First-principles data

ZrMnPt2(100) (space group I-4m2), 5.9 Å thick layer | PBEsol+DMFT | maximum dynamically screened moment of a d shell in the paramagnetic state 3.820 μB | instantaneous d-shell moment (maximum over sites) 3.919 μB
WMn2Si (space group P4/mmm), neutral missing W atom, 32-atom simulation cell | PBEsol+DMFT | maximum dynamically screened moment of a d shell in the paramagnetic state 0.707 μB | instantaneous d-shell moment (maximum over sites) 2.030 μB
WCo4 (space group I4/m) | PBEsol+DMFT | maximum dynamically screened moment of a d shell in the paramagnetic state 0.372 μB | instantaneous d-shell moment (maximum over sites) 1.495 μB | quasiparticle mass enhancement 1.624
BaCu3O4 (space group Cmmm) | PBEsol+DMFT | maximum dynamically screened moment of a d shell in the paramagnetic state 0.463 μB | instantaneous d-shell moment (maximum over sites) 0.909 μB
Li2AgMnCl6 (space group P1) | PBEsol+DMFT | maximum dynamically screened moment of a d shell in the paramagnetic state 4.181 μB | instantaneous d-shell moment (maximum over sites) 4.265 μB
YMnPt6 (space group P4/mmm) | PBEsol+DMFT | maximum dynamically screened moment of a d shell in the paramagnetic state 4.086 μB | instantaneous d-shell moment (maximum over sites) 4.175 μB
ordered Ta0.5Nb0.5B (space group P4/mmm) | PBEsol+DMFT | maximum dynamically screened moment of a d shell in the paramagnetic state 0.043 μB | instantaneous d-shell moment (maximum over sites) 1.636 μB | quasiparticle mass enhancement 1.024
Fe2NiGa (space group P4/mmm), neutral missing Ga atom, 32-atom simulation cell | PBEsol+DMFT | maximum dynamically screened moment of a d shell in the paramagnetic state 2.023 μB | instantaneous d-shell moment (maximum over sites) 2.448 μB
BaMnCoP2, (100) film, thickness t ≈ 8 Å | PBEsol+DMFT | maximum dynamically screened moment of a d shell in the paramagnetic state 3.017 μB | instantaneous d-shell moment (maximum over sites) 3.258 μB
NbAu4 (space group I4/mmm) | PBEsol+DMFT | maximum dynamically screened moment of a d shell in the paramagnetic state 0.126 μB | instantaneous d-shell moment (maximum over sites) 1.765 μB | quasiparticle mass enhancement 1.080
epsilon carbide (Fe3C), neutral B interstitial, 24-atom simulation cell | PBEsol+DMFT | maximum dynamically screened moment of a d shell in the paramagnetic state 1.501 μB | instantaneous d-shell moment (maximum over sites) 2.231 μB
Y6MnAs2(10-10) (space group P-62m), 6.7 Å thick layer | PBEsol+DMFT | maximum dynamically screened moment of a d shell in the paramagnetic state 2.364 μB | instantaneous d-shell moment (maximum over sites) 3.007 μB | quasiparticle mass enhancement 1.862